crystal & symmetry & functional & K_0 [GPa] \\
\hline
K3LaF6 & Ia-3 & r2SCAN+rVV10 & 32 \\
cubic Pd₇Se₆ & No. 221 & r²SCAN & 111 \\
orthorhombic barium thorate (BaThO₃) & No. 62 & r2SCAN+U & 117 \\
antiperovskite SnCo₃C & - & r²SCAN & 220 \\
tetragonal Al₁₄Ir₁₉Si₂₈ & No. 139 & r²SCAN & 188 \\
hexagonal Nb₆Ta₃Zr₆NaN₁₂S₆ & No. 189 & r²SCAN & 102 \\
hexagonal ThY₇B₁₆ & No. 191 & LDA & 169 \\
monoclinic SnGa₃Te₄ & No. 12 & r2SCAN+rVV10 & 21 \\
triclinic Sn₇HfMg₇GeF₄₈ & No. 1 & r²SCAN & 19 \\
triclinic AlBe₂Zn₁₂Mg₄CuTe₂₀ & No. 1 & r²SCAN & 48 \\
In4GeS8 & F-43m & r²SCAN & 53 \\
orthorhombic PaAgO₃ & No. 62 & r²SCAN & 109 \\